Computed values

- ScGa3N4 [P-43m]: DFT-HSE06 calculated bandgap energy 3.7 eV
- Lu3Bi3Al2N [Fmm2, No. 42], on the lattice of Lu3Sc3Al2N: DFT-r2SCAN calculated bandgap energy 0.0 eV
- Cr5W2 [I4/mmm, No. 139]: revTPSS calculated bandgap energy 0.0 eV
- low cristobalite (silica), +2.25% shear strain between [001] and [100]: DFT-HSE06 calculated bandgap energy 7.4 eV [experiment: unstrained SiO2 (phase not stated): band gap = 9.0 eV (300 K)]
- Ba3Ti2O3S4 [P6_3, No. 173]: DFT-r2SCAN calculated bandgap energy 1.5 eV
- Sc2Hg3Sb4 [P-43m, No. 215], +3.6% uniaxial strain along [110], other dimensions held: DFT-HSE06 calculated bandgap energy 0.8 eV
- cesium tribromide (CsBr3) [R-3m, No. 166]: MS2 calculated bandgap energy 2.7 eV
- PbCrF6 [Fm-3m, No. 225]: DFT-PBEsol calculated bandgap energy 0.0 eV
- Au2Se [P-3m1]: DFT-HSE06 calculated bandgap energy 0.0 eV
- iridium diboride (IrB2) [Pmmn, No. 59], at 20 GPa: DFT-HSE06 calculated bandgap energy 0.0 eV
- Ga7AlSe5S3 [P3m1, No. 156], at 3 GPa: r2SCAN+D3(BJ) calculated bandgap energy 1.2 eV
- AgCdAlTe3 [Cm, No. 8], +1.6% biaxial strain in the (001) plane: GW (G₀W₀@HSE06) calculated bandgap energy 1.6 eV
- NiAg2Cu2Ir2 [P1, No. 1], Cm order with 46% unlike pairs: DFT-HSE06 calculated bandgap energy 0.0 eV
- rutile SnO2 [P42/mnm]: DFT-HSE06 (remark: doubtful: two programs disagree under PBEsol) calculated bandgap energy 2.9 eV [experiment: band gap = 3.5 eV (rutile)]
- ordered Zr0.75Ti0.25Se2 [Cmmm, No. 65], -1.5% uniaxial strain along [010]: sX-LDA calculated bandgap energy 0.2 eV
- MnCo2Ni9 [P4/mmm], at 4 GPa: DFT-HSE06 calculated bandgap energy 0.0 eV
- KNaCu2S2 [Cm, No. 8]: PBEsol+D3 calculated bandgap energy 0.5 eV
- CuNbO3 [P2_1/c, No. 14], +1.6% biaxial strain in the (100) plane, other dimensions held: DFT-HSE06 calculated bandgap energy 1.9 eV [experiment: unstrained CuNbO3 (monoclinic, C2/m): band gap = 2.0 eV]
- K4Au2PBi [Amm2, No. 38], +2% uniaxial strain along [100], other dimensions held: DD-r2SCANH calculated bandgap energy 1.8 eV
- Au4Sn [I4/m, No. 87]: DFT-HSE06 calculated bandgap energy 0.0 eV
- Mg2ZrHfN4 [P2/m]: DFT-HSE06 calculated bandgap energy 2.1 eV
- HfTe [P4/nmm, No. 129]: rSCAN calculated bandgap energy 0.0 eV
- copper metavanadate (CuV2O6) [P-1, No. 2], +2% uniaxial strain along [001], other dimensions held: DFT-HSE06 calculated bandgap energy 3.5 eV
- CaBiSe2Br [C2/m, No. 12]: DD-PBE0 calculated bandgap energy 2.3 eV